Simulation summary

Task: estimate the HSE06 result for the (1 0 0) SrScAs surface (space group P4/nmm, no. 129) (film 6.4 angstroms in thickness).
Answer: E_vac − E_VBM 3.2 eV

Q: What does HSEsol give for the (11-20) Ca2Cu2AsSb surface (space group P-6m2, no. 187) (film 4.3 angstroms in thickness) (remark: doubtful: this k-mesh is coarse for a metal)?
A: The E_vac − E_VBM is 4.4 eV.

Task: estimate the LDA result for the (1 1 0) SnGe2Se2Te surface (space group Cmc2_1, no. 36) (film 5.7 angstroms in thickness).
Answer: E_vac − E_VBM 4.7 eV

Q: What does MS-PBEl give for the (11-20) Al4P3As surface (space group P3m1, no. 156) (film 9.7 angstroms in thickness)?
A: The E_vac − E_VBM is 5.7 eV.

Task: estimate the LDA result for the (11-20) SnZrBr6 surface (space group R-3, no. 148) (film 17.1 angstroms in thickness).
Answer: E_vac − E_VBM 6.8 eV

Q: What does optB88-vdW give for the (11-20) LiAgC2 surface (space group P-6m2, no. 187) (film 7.5 angstroms in thickness)?
A: The E_vac − E_VBM is 6.9 eV.

Task: estimate the PBEsol result for the (11-20) surface of GaAl4P2As3 (space group R3m) (5.9 Å film).
Answer: E_vac − E_VBM 5.4 eV

Q: What does MGGAC give for the (1 0 0) LiCdPSe4 surface (space group I-4, no. 82) (film 15.4 angstroms in thickness)?
A: The E_vac − E_VBM is 6.5 eV.

Task: estimate the r²SCAN+SOC result for the (110) surface of SnGe3 (space group Pmm2) (10.6 Å film, hydrogen-capped).
Answer: E_vac − E_VBM 4.6 eV

Task: estimate the r2SCAN result for the (1 0 0) titanium orthosilicate surface (space group P-42_1m, no. 113) (film 6.6 angstroms in thickness).
Answer: E_vac − E_VBM 8.0 eV

Task: estimate the LDA result for an atomically thin sheet of ZrSeHI (space group R3m, no. 160) (2 monolayers) (remark: doubtful).
Answer: E_vac − E_VBM 3.0 eV

Q: What does MGGAC give for the (100) surface of Pb3S2Se (space group P21/m) (14.6 Å film)?
A: The E_vac − E_VBM is 5.0 eV.

Task: estimate the mBEEF result for the (010) surface of SrO2 (space group C2/c) (7.6 Å film).
Answer: E_vac − E_VBM 4.0 eV

Task: estimate the PBEsol result for an atomically thin sheet of beryllium selenide.
Answer: E_vac − E_VBM 5.7 eV

Q: What does HISS give for the (0 0 1) NiSeS surface (space group P2_13, no. 198) (film 8.5 angstroms in thickness)?
A: The E_vac − E_VBM is 5.7 eV.

Q: What does HSE06 give for the (1 0 0) cesium tetrabromogallate surface (space group Pnma, no. 62) (film 6.1 angstroms in thickness)?
A: The E_vac − E_VBM is 7.8 eV.

Task: estimate the HSE06 result for the (0 1 0) Mg2CdZnS4 surface (space group Cm, no. 8) (film 6.0 angstroms in thickness).
Answer: E_vac − E_VBM 6.8 eV

Task: estimate the HSEsol+SOC result for the (1 0 0) FrCdP surface (space group P4/nmm, no. 129) (film 20.2 angstroms in thickness).
Answer: E_vac − E_VBM 3.2 eV

Task: estimate the HISS result for the (1 0 0) InAl2NP2 surface (space group I-4m2, no. 119) (film 9.4 angstroms in thickness).
Answer: E_vac − E_VBM 5.4 eV

Q: What does r²SCAN+rVV10+SOC give for the (1 1 0) CdZnS2 surface (space group Pmn2_1, no. 31) (film 3.4 angstroms in thickness)?
A: The E_vac − E_VBM is 6.1 eV.

Task: estimate the HISS result for the V_{Pb}^{×} defect in a sheet of PbZnTe2 (36-atom host supercell) (remark: doubtful).
Answer: E_vac − E_VBM 6.1 eV

Q: What does r²SCAN+D3(BJ) give for a sheet of In2SSe2 (space group C2/m) (1 layer)?
A: The E_vac − E_VBM is 6.5 eV.

Q: What does HSE06+D3 give for a sheet of B7N4P3 (space group Cm) (1 layer)?
A: The E_vac − E_VBM is 4.8 eV.

Q: What does HSEsol+SOC give for the (1 0 0) Ag5F3Br2 surface (space group C2/m, no. 12) (film 10.3 angstroms in thickness)?
A: The E_vac − E_VBM is 6.6 eV.

Q: What does PBEsol+D3 give for the (11-20) surface of MgCu2Se2 (space group R-3m) (15.7 Å film)?
A: The E_vac − E_VBM is 4.8 eV.

Task: estimate the PBEsol result for the (11-20) Rb2NaAs surface (space group P6_3/mmc, no. 194) (film 10.8 angstroms in thickness).
Answer: E_vac − E_VBM 2.6 eV

Q: What does rVV10 give for an atomically thin sheet of TaGaOCl4 (space group C2, no. 5) (number of layers: 1)?
A: The E_vac − E_VBM is 7.3 eV.

Q: What does rev-vdW-DF2 give for the (11-20) surface of Sr4HgPb2 (space group R-3m) (8.5 Å film)?
A: The E_vac − E_VBM is 3.2 eV.

Task: estimate the PBEsol result for the (1 1 0) K2NiO2 surface (space group I4/mmm, no. 139) (film 11.1 angstroms in thickness).
Answer: E_vac − E_VBM 3.9 eV

Q: What does PBEsol give for the (11-20) ULa2O6 surface (space group P-3m1, no. 164) (film 3.9 angstroms in thickness)?
A: The E_vac − E_VBM is 5.2 eV.

Q: What does HSE06 give for the (0 1 0) CuCd2InSe4 surface (space group Cm, no. 8) (film 6.3 angstroms in thickness)?
A: The E_vac − E_VBM is 5.5 eV.

Task: estimate the TASK result for the (1 0 0) CsCdInP2 surface (space group C2/m, no. 12) (film 13.7 angstroms in thickness).
Answer: E_vac − E_VBM 3.5 eV